Computed values

According to r2SCAN, Sc5Pt4Zn (P4/mmm) has a density of states N(E) averaged over approximately EF ± 0.4 eV of 0.568 states/eV per atom.

According to HSE06, the point defect V_{Cu}× (site 4 of 4) in Au₃Cu₇ (#2) (30-atom host supercell) has a density of states N(E) averaged over approximately EF ± 0.4 eV of 0.221 states/eV per atom.

At the rMS-RPBEl level, the point defect V_{Au}× (next to 1 Au, 4 Ca, 3 In and 3 Pd) in Au₃Ca₂In₂Pd (#156) (32-atom host supercell) shows a density of states N(E) averaged over approximately EF ± 0.4 eV of 0.439 states/eV per atom.

At the r2SCAN level, the point defect As_{Ge} in Ge₃TiVZr₃ (#162) (1 out of 12) shows a density of states N(E) averaged over approximately EF ± 0.4 eV of 0.550 states/eV per atom.

According to LDA, Al₄Ca₂IrPt₃ (#21) has a density of states N(E) averaged over approximately EF ± 0.4 eV of 0.422 states/eV per atom.

At the PBEsol level, the point defect Nᵢ× in RuTa₄W₃ (#47) (32-atom host supercell) shows a density of states N(E) averaged over approximately EF ± 0.4 eV of 0.509 states/eV per atom.

According to rSCAN, Nb₂SeTe₇W₂ (#156) has a density of states N(E) averaged over approximately EF ± 0.4 eV of 0.481 states/eV per atom.

At the optPBE-vdW level, the point defect V_{In}× (site 2 of 2) in AsIn₂N (#26) (32-atom host supercell) shows a density of states N(E) averaged over approximately EF ± 0.4 eV of 0.242 states/eV per atom.